Simulation summary

Q: What does r2SCAN give for ThCr2Si2-type BaRu2As2 (I4/mmm)?
A: The interband ε2 averaged over 800–2500 nm is 15.

Task: estimate the r2SCAN result for La3Ni4Si4 (Immm).
Answer: interband ε2 averaged over 800–2500 nm 31

Task: estimate the r2SCAN result for Ag2Au2In (C2/m).
Answer: interband ε2 averaged over 800–2500 nm 37

Task: estimate the r2SCAN result for Fe₄Ir₂AlSi (P4̄m2).
Answer: interband ε2 averaged over 800–2500 nm 20

Task: estimate the r2SCAN+rVV10 result for LaZrSb (P4/nmm).
Answer: interband ε2 averaged over 800–2500 nm 22

Q: What does r2SCAN give for Ta₂GaC (R3m)?
A: The interband ε2 averaged over 800–2500 nm is 17.

Task: estimate the r2SCAN result for MgCo₂Ga₂ (P4/mbm).
Answer: interband ε2 averaged over 800–2500 nm 29

Task: estimate the r2SCAN result for La2Rh4Zn3 (Cmce).
Answer: interband ε2 averaged over 800–2500 nm 43

Q: What does r2SCAN give for Zr₂RhPt₃Si₄ (P4̄m2)?
A: The interband ε2 averaged over 800–2500 nm is 23.

Task: estimate the r2SCAN result for YPdAl4Ge2 (R-3m).
Answer: interband ε2 averaged over 800–2500 nm 17

Task: estimate the r2SCAN result for Hf₃Zr₃CuSb₂ (P6̄2m).
Answer: interband ε2 averaged over 800–2500 nm 30

Q: What does r2SCAN give for BaPd₂Si₂ (C2/c)?
A: The interband ε2 averaged over 800–2500 nm is 26.

Q: What does r2SCAN give for Sc₈AsP₃Te₄ (R3̄m)?
A: The interband ε2 averaged over 800–2500 nm is 4.1.

Task: estimate the r2SCAN result for SrMgZnSn2 (P4/nmm).
Answer: interband ε2 averaged over 800–2500 nm 10

Task: estimate the r2SCAN result for Sc₄SnO (C2/c).
Answer: interband ε2 averaged over 800–2500 nm 34

Task: estimate the r2SCAN result for VNiP₂ (Pnma).
Answer: interband ε2 averaged over 800–2500 nm 31